Calculated properties

## TiTa$_2$NbCo$_8$ (P3m1)
DFT-PBEsol results
lattice constant a: 4.686 Å
lattice constant c: 7.615 Å
density: 11.17 g/cm³
mean distance to the nearest neighbour: 2.455 Å

## ZrGeSi (Fdd2), under 1.5 GPa pressure
DFT (LDA) results
density of states within about 0.2 eV of the Fermi level: 0.329 states/eV per atom